| compound | system | theory | remark | Arrhenius activation energy of molecular desorption (250 °C) [eV] | log10 of the rate constant of molecular desorption in s⁻¹ (150 °C) | log10 of the rate constant of molecular desorption in s⁻¹ (250 °C) | log10 of the rate constant of molecular desorption in s⁻¹ (350 °C) | log10 of the rate constant of molecular desorption in s⁻¹ (450 °C) |
|---|---|---|---|---|---|---|---|---|
| clean ruthenium (0001) surface | methoxo(methyl)bis(methylcyclopentadienyl)hafnium adsorbed, 1.01 nm² cell | transition-state theory on optB88-vdW//r²SCAN+rVV10 | not checked against measurements; crowded by its periodic images; the adsorbed molecule has a nearly broken bond | 1.82 | -0.1 | 4.0 | 6.8 | 8.8 |